DFT-PBEsol gives the (0 0 1) Cr2As surface in P4/nmm (12.4 Å thick film) a vacuum work function of 4.10 eV.